Computed values

an adlayer of Cp on Ni/Si-terminated NiSi(111), 1.54 nm² cell by rev-vdW-DF2 (remark: not checked against measurements; the surface itself rearranges) → adsorbate formation energy averaged over the layer, 3.9 nm⁻², with chemical potentials set by CH4(g) and H2(g) 4.99 eV
CH-covered Si-terminated NbSi2(10-12), 1.53 nm² cell by rev-vdW-DF2 (remark: not checked against measurements; the surface itself rearranges; at best metastable in rev-vdW-DF2; a forced packing, past saturation) → adsorbate formation energy averaged over the layer, 11.7 nm⁻², with chemical potentials set by CH4(g) and H2(g) 1.69 eV
Al/Ir(100) adlayer system with atomic Al, 1.19 nm² cell by r²SCAN+rVV10//rev-vdW-DF2 (remark: not checked against measurements) → mean formation energy per adsorbate at 11.8 per nm², against Al(s) -1.68 eV, mean formation energy per adsorbate at 13.4 per nm², against Al(s) -1.52 eV
Al(CH3)-covered Al-terminated Al3Ta(110), 1.4 nm² cell by r²SCAN+rVV10//rev-vdW-DF2 (remark: not checked against measurements; lies above a mixture of thinner and denser layers in rev-vdW-DF2) → integral formation energy per adsorbate at 2.9 nm⁻², Al(s)/CH4(g)/H2(g) references 0.36 eV, integral formation energy per adsorbate at 4.3 nm⁻², Al(s)/CH4(g)/H2(g) references 0.26 eV
cyclopentadienyl (Cp) adlayer on Al/Rh-terminated RhAl(110), 1.01 nm² cell by rev-vdW-DF2 (remark: not checked against measurements) → adsorbate formation energy averaged over the layer, 1.0 nm⁻², with chemical potentials set by CH4(g) and H2(g) 4.88 eV, adsorbate formation energy averaged over the layer, 2.0 nm⁻², with chemical potentials set by CH4(g) and H2(g) 4.86 eV, adsorbate formation energy averaged over the layer, 3.0 nm⁻², with chemical potentials set by CH4(g) and H2(g) 5.01 eV, adsorbate formation energy averaged over the layer, 4.0 nm⁻², with chemical potentials set by CH4(g) and H2(g) 5.21 eV
SiH3(ads) on tetragonal WSi2(112), Si termination, 1.24 nm² cell by rev-vdW-DF2 (remark: not checked against measurements) → adsorbate formation energy averaged over the layer, 7.2 nm⁻², with chemical potentials set by SiH4(g) and H2(g) -0.47 eV, adsorbate formation energy averaged over the layer, 9.6 nm⁻², with chemical potentials set by SiH4(g) and H2(g) -0.20 eV
an adlayer of atomic Al on Ru(10-15), 1.35 nm² cell by RPBE//rev-vdW-DF2 (remark: not checked against measurements) → mean formation energy per adsorbate at 0.7 per nm², against Al(s) -1.61 eV, mean formation energy per adsorbate at 3.0 per nm², against Al(s) -1.64 eV, mean formation energy per adsorbate at 5.9 per nm², against Al(s) -1.63 eV, mean formation energy per adsorbate at 11.8 per nm², against Al(s) -1.37 eV, mean formation energy per adsorbate at 14.8 per nm², against Al(s) -1.13 eV, mean formation energy per adsorbate at 17.7 per nm², against Al(s) -0.93 eV
atomic P adlayer on Si-terminated tetragonal MoSi2(112), 1.24 nm² cell by optB88-vdW//rev-vdW-DF2 (remark: not checked against measurements) → adsorbate formation energy averaged over the layer, 0.8 nm⁻², with chemical potentials set by PH3(g) and H2(g) -1.10 eV, adsorbate formation energy averaged over the layer, 2.4 nm⁻², with chemical potentials set by PH3(g) and H2(g) -1.13 eV, adsorbate formation energy averaged over the layer, 4.8 nm⁻², with chemical potentials set by PH3(g) and H2(g) -0.86 eV
an adlayer of CHC on Al-terminated γ-TiAl(110), 1.37 nm² cell by optB88-vdW//rev-vdW-DF2 (remark: not checked against measurements; the surface itself rearranges) → adsorbate formation energy averaged over the layer, 8.8 nm⁻², with chemical potentials set by CH4(g) and H2(g) 2.79 eV
an adlayer of SiF on Si-terminated TaSi2(10-12), 1.53 nm² cell by r²SCAN+rVV10//rev-vdW-DF2 (remark: not checked against measurements; the surface itself rearranges) → average formation energy ΔE_form per adsorbed species at 11.8 adsorbates/nm², with gaseous HF, SiH4 and H2 as references -1.33 eV, average formation energy ΔE_form per adsorbed species at 13.1 adsorbates/nm², with gaseous HF, SiH4 and H2 as references -1.23 eV
atomic C overlayer on Si-terminated PtSi(011), with axes b < a < c, 1.58 nm² cell by RPBE//rev-vdW-DF2 (remark: not checked against measurements; the surface itself rearranges; lies above a mixture of thinner and denser layers in rev-vdW-DF2) → adsorbate formation energy averaged over the layer, 5.7 nm⁻², with chemical potentials set by CH4(g) and H2(g) 3.45 eV, adsorbate formation energy averaged over the layer, 6.3 nm⁻², with chemical potentials set by CH4(g) and H2(g) 3.50 eV, adsorbate formation energy averaged over the layer, 7.6 nm⁻², with chemical potentials set by CH4(g) and H2(g) 3.56 eV
an adlayer of BH on Mo(110), 1.12 nm² cell by optB88-vdW//rev-vdW-DF2 (remark: lies above a mixture of thinner and denser layers in rev-vdW-DF2) → adsorbate formation energy averaged over the layer, 2.7 nm⁻², with chemical potentials set by BH3(g) and H2(g) -1.79 eV, adsorbate formation energy averaged over the layer, 15.2 nm⁻², with chemical potentials set by BH3(g) and H2(g) -1.65 eV
adlayer of Cp on Si-terminated C54-TiSi2(111), 1.82 nm² cell by RPBE//rev-vdW-DF2 (remark: not checked against measurements) → adsorbate formation energy averaged over the layer, 5.0 nm⁻², with chemical potentials set by CH4(g) and H2(g) 7.52 eV
B/Co(0001) adlayer system with atomic B, 0.85 nm² cell by RPBE//rev-vdW-DF2 (remark: not checked against measurements; at best metastable in rev-vdW-DF2; lies above a mixture of thinner and denser layers in rev-vdW-DF2; may be far too high, as forms that rebuild the surface were set aside) → adsorbate formation energy averaged over the layer, 14.1 nm⁻², with chemical potentials set by BH3(g) and H2(g) -0.81 eV
layer of adsorbed NH on β-Mo2N(001) with mixed Mo/N termination, 1.08 nm² cell by RPBE//rev-vdW-DF2 (remark: not checked against measurements; the surface itself rearranges) → adsorbate formation energy averaged over the layer, 9.3 nm⁻², with chemical potentials set by NH3(g) and H2(g) 0.44 eV, adsorbate formation energy averaged over the layer, 11.1 nm⁻², with chemical potentials set by NH3(g) and H2(g) 0.58 eV
an adlayer of atomic I on Ni-terminated δ-Ni2Si(100) (axes b < a < c), 1.05 nm² cell by optB88-vdW//rev-vdW-DF2 (remark: not checked against measurements) → average formation energy per adsorbate with respect to I2 gas, 6.7 adsorbates/nm² -1.46 eV, average formation energy per adsorbate with respect to I2 gas, 7.6 adsorbates/nm² -1.43 eV
adsorbed NH2 on the (111) surface of nickel, 0.85 nm² cell by optB88-vdW//rev-vdW-DF2 (remark: not checked against measurements; lies above a mixture of thinner and denser layers in rev-vdW-DF2) → adsorbate formation energy averaged over the layer, 10.6 nm⁻², with chemical potentials set by NH3(g) and H2(g) -0.04 eV
atomic C overlayer on Si-terminated IrSi(011), with axes b < a < c, 1.57 nm² cell by optB88-vdW//rev-vdW-DF2 (remark: not checked against measurements; the surface itself rearranges) → adsorbate formation energy averaged over the layer, 5.1 nm⁻², with chemical potentials set by CH4(g) and H2(g) 2.89 eV
N(CH3)2-covered Si-terminated CoSi2(111), 1.12 nm² cell by RPBE//rev-vdW-DF2 (remark: not checked against measurements; the surface itself rearranges; a forced packing, past saturation) → average formation energy ΔE_form per adsorbed species at 8.1 adsorbates/nm², with gaseous CH4, NH3 and H2 as references 4.65 eV
N adlayer on MnP-structured RhSi(011), Si-terminated, indexed in the b < a < c axis setting, 1.58 nm² cell by optB88-vdW//rev-vdW-DF2 (remark: not checked against measurements; the surface itself rearranges; at best metastable in rev-vdW-DF2; lies above a mixture of thinner and denser layers in rev-vdW-DF2) → average formation energy per adsorbate with respect to N2 gas, 7.6 adsorbates/nm² 0.47 eV
acac-covered NiAl(110) with Al/Ni termination, 1.64 nm² cell, acac: acetylacetonate by r²SCAN+rVV10//rev-vdW-DF2 (remark: not checked against measurements) → average formation energy ΔE_form per adsorbed species at 0.6 adsorbates/nm², with gaseous CH4, H2O and H2 as references 4.47 eV, average formation energy ΔE_form per adsorbed species at 1.2 adsorbates/nm², with gaseous CH4, H2O and H2 as references 4.58 eV, average formation energy ΔE_form per adsorbed species at 1.8 adsorbates/nm², with gaseous CH4, H2O and H2 as references 4.57 eV, average formation energy ΔE_form per adsorbed species at 2.4 adsorbates/nm², with gaseous CH4, H2O and H2 as references 4.58 eV, average formation energy ΔE_form per adsorbed species at 3.0 adsorbates/nm², with gaseous CH4, H2O and H2 as references 4.69 eV, average formation energy ΔE_form per adsorbed species at 3.7 adsorbates/nm², with gaseous CH4, H2O and H2 as references 4.96 eV
NH-covered Si-terminated NiSi2(111), 1.15 nm² cell by r²SCAN+rVV10//rev-vdW-DF2 (remark: not checked against measurements; the surface itself rearranges; at best metastable in rev-vdW-DF2; lies above a mixture of thinner and denser layers in rev-vdW-DF2) → adsorbate formation energy averaged over the layer, 11.3 nm⁻², with chemical potentials set by NH3(g) and H2(g) 0.19 eV
layer of SiH3 adsorbed on the scandium/silicon-terminated (010) facet of ScSi (indexed with c < a < b), 1.16 nm² cell by rev-vdW-DF2 (remark: not checked against measurements; at best metastable in rev-vdW-DF2) → adsorbate formation energy averaged over the layer, 8.6 nm⁻², with chemical potentials set by SiH4(g) and H2(g) -0.32 eV
adlayer of atomic Al on Al-terminated θ-CuAl2(001), 1.46 nm² cell by optB88-vdW//rev-vdW-DF2 (remark: not checked against measurements) → mean formation energy per adsorbate at 0.7 per nm², against Al(s) 0.00 eV, mean formation energy per adsorbate at 10.9 per nm², against Al(s) -0.04 eV, mean formation energy per adsorbate at 13.7 per nm², against Al(s) -0.03 eV, mean formation energy per adsorbate at 14.4 per nm², against Al(s) -0.03 eV, mean formation energy per adsorbate at 15.1 per nm², against Al(s) -0.02 eV, mean formation energy per adsorbate at 15.7 per nm², against Al(s) -0.01 eV
CH3C(ads) on Ti5Si3(0001), mixed Si–Ti termination, 1.44 nm² cell by RPBE//rev-vdW-DF2 (remark: not checked against measurements; the program warned about an electronic state) → adsorbate formation energy averaged over the layer, 0.7 nm⁻², with chemical potentials set by CH4(g) and H2(g) 1.53 eV
P/Rh(111) adlayer system with atomic P, 1.01 nm² cell by RPBE//rev-vdW-DF2 → adsorbate formation energy averaged over the layer, 13.9 nm⁻², with chemical potentials set by PH3(g) and H2(g) -0.75 eV, adsorbate formation energy averaged over the layer, 15.9 nm⁻², with chemical potentials set by PH3(g) and H2(g) -0.59 eV
SiF(ads) layer on TiSi(210) (Si-term., b < c < a), 0.97 nm² cell by RPBE//rev-vdW-DF2 (remark: not checked against measurements; at best metastable in rev-vdW-DF2) → average formation energy ΔE_form per adsorbed species at 14.4 adsorbates/nm², with gaseous HF, SiH4 and H2 as references -0.51 eV
(10-11)-oriented, nitrogen-terminated epsilon-phase TaN with an atomic oxygen overlayer, 1.12 nm² cell by RPBE//rev-vdW-DF2 (remark: not checked against measurements; the surface itself rearranges; at best metastable in rev-vdW-DF2; may be far too high, as forms that rebuild the surface were set aside) → average formation energy per adsorbate with respect to O2 gas, 21.4 adsorbates/nm² -1.83 eV
adlayer of tmm on Ru/Si-terminated CsCl-type RuSi(110), 0.97 nm² cell, tmm: trimethylenemethane by RPBE//rev-vdW-DF2 (remark: not checked against measurements) → adsorbate formation energy averaged over the layer, 1.0 nm⁻², with chemical potentials set by CH4(g) and H2(g) 4.97 eV, adsorbate formation energy averaged over the layer, 2.1 nm⁻², with chemical potentials set by CH4(g) and H2(g) 5.13 eV, adsorbate formation energy averaged over the layer, 3.1 nm⁻², with chemical potentials set by CH4(g) and H2(g) 5.38 eV, adsorbate formation energy averaged over the layer, 4.1 nm⁻², with chemical potentials set by CH4(g) and H2(g) 5.89 eV, adsorbate formation energy averaged over the layer, 5.1 nm⁻², with chemical potentials set by CH4(g) and H2(g) 6.52 eV
CN(ads) on CoSi(100), mixed Co–Si termination, 1.17 nm² cell by rev-vdW-DF2 (remark: not checked against measurements; at best metastable in rev-vdW-DF2; a forced packing, past saturation) → average formation energy ΔE_form per adsorbed species at 13.7 adsorbates/nm², with gaseous CH4, NH3 and H2 as references 3.47 eV
SiCl(ads) layer on HfSi(210) (Si-term., b < c < a), 1.07 nm² cell by RPBE//rev-vdW-DF2 (remark: not checked against measurements; at best metastable in rev-vdW-DF2) → average formation energy ΔE_form per adsorbed species at 1.9 adsorbates/nm², with gaseous SiH4, HCl and H2 as references -0.86 eV, average formation energy ΔE_form per adsorbed species at 2.8 adsorbates/nm², with gaseous SiH4, HCl and H2 as references -0.77 eV